Fe₃Gd₂Ni₇ (No. 10) | GGA-PBEsol | average phonon-limited current spin polarization: -79 % | phonon-limited current spin polarization P, maximized over direction: 83 % | abs(mean current spin polarization), e–ph scattering only: 79 % | intrinsic (phonon-limited) resistivity along the easy transport direction at room temperature: 15.25 uOhm cm